Ca₂NiO₆W (space group P2₁/c, no. 14), (011) surface by r²SCAN+U -> surface energy 1.3 J/m²
BiO₆Ru₂ (space group P-31m, no. 162) by r²SCAN, for its lowest face -> surface energy 0.66 J/m², ionisation energy of the face 4.26 eV
Ca₃GeN₃ (space group R-3, no. 148) by DFT-r2SCAN -> shear modulus 56 GPa, Young's modulus 137 GPa
GaO₆Sm₃ (space group Cmc2₁, no. 36) by r²SCAN+rVV10 (remark: 4f moments left out) -> net magnetic moment 0.0 μB per atom